Within vdW-DF2, the (110) surface of W₂Pt₃Pd intermetallic (space group Pmm2) (9.0 Å thick layer) is found to have a work function φ of 5.20 eV.

The (110) surface of EuHg intermetallic (space group Pm-3m) (5.4 Å thick layer) was studied in HISS, where its work function φ equals 2.88 eV.

The (11-20) surface of titanium gallium carbide Ti₂GaC (space group R3m) (9.1 Å thick layer) was studied in DFT-PBEsol, where its work function φ equals 3.03 eV.

A (100) film of CaNiPN (about 7 Å thick (on the ordered crystal's own axes), with Ba for the outermost Ca) was studied in DFT-PBEsol, where its work function φ equals 2.46 eV.